{"compound": "LaRu2Ge2", "space_group": "I4/mmm", "system": "Ge–Ru antisite pair, charge: 0", "method": "r2SCAN", "energy required to interchange two atoms on nearby lattice sites [eV]": 3.48}
{"compound": "B33 ZrAl", "system": "Al–Zr antisite pair, charge: 0", "method": "r2SCAN", "energy required to interchange two atoms on nearby lattice sites [eV]": 2.25}
{"compound": "Mn2VAl", "space_group": "Fm-3m", "system": "Al–V antisite pair, charge: 0", "method": "r2SCAN", "energy required to interchange two atoms on nearby lattice sites [eV]": 0.29}
{"compound": "MnP-type PdSi", "space_group": "Pnma", "system": "Pd and Si on each other's sites, charge: 0", "method": "r2SCAN", "energy required to interchange two atoms on nearby lattice sites [eV]": 1.82}
{"compound": "LiNbO3-type ZnGeO3", "system": "Ge–Zn antisite pair, charge: 0", "method": "r2SCAN", "energy required to interchange two atoms on nearby lattice sites [eV]": 0.33}
{"compound": "HfSnS3", "space_group": "Pnma", "system": "Hf–Sn antisite pair, charge: 0", "method": "r2SCAN+rVV10", "energy required to interchange two atoms on nearby lattice sites [eV]": 2.87}
{"compound": "La3In5", "space_group": "Cmcm", "system": "In–La antisite pair, charge: 0", "method": "r2SCAN", "energy required to interchange two atoms on nearby lattice sites [eV]": 1.43}
{"compound": "Zn2Ge3O8", "space_group": "C2/m", "system": "Ge and Zn on each other's sites, charge: 0", "method": "r2SCAN", "energy required to interchange two atoms on nearby lattice sites [eV]": 1.58}
{"compound": "Al2WO6", "space_group": "P4_2/mnm", "system": "Al–W antisite pair, charge: 0", "method": "r2SCAN", "energy required to interchange two atoms on nearby lattice sites [eV]": 1.64}
{"compound": "WRu3", "space_group": "P-6m2", "system": "Ru and W on each other's sites, charge: 0", "method": "r2SCAN", "energy required to interchange two atoms on nearby lattice sites [eV]": -1.13}
{"compound": "Fe8Al2Si", "space_group": "C2/m", "system": "Al and Fe on each other's sites, charge: 0", "method": "r2SCAN", "energy required to interchange two atoms on nearby lattice sites [eV]": -0.12}
{"compound": "alpha′-Ag3In", "space_group": "Pm-3m", "system": "Ag and In on each other's sites, charge: 0", "method": "r2SCAN", "energy required to interchange two atoms on nearby lattice sites [eV]": 0.17}
{"compound": "Ti6Ge5", "space_group": "Ibam", "system": "Ge–Ti antisite pair, charge: 0", "method": "r2SCAN", "energy required to interchange two atoms on nearby lattice sites [eV]": 3.64}
{"compound": "SrNiGe", "space_group": "Pnma", "system": "Ge–Ni antisite pair, charge: 0", "method": "r2SCAN", "energy required to interchange two atoms on nearby lattice sites [eV]": 1.95}
{"compound": "CeHf7O16", "space_group": "P1", "system": "Ce–Hf antisite pair, charge: 0", "method": "r2SCAN", "energy required to interchange two atoms on nearby lattice sites [eV]": -0.07}
{"compound": "Gd2S3-type Sc2O3", "space_group": "Pnma", "system": "O–Sc antisite pair, charge: 0", "method": "r2SCAN", "energy required to interchange two atoms on nearby lattice sites [eV]": 9.24}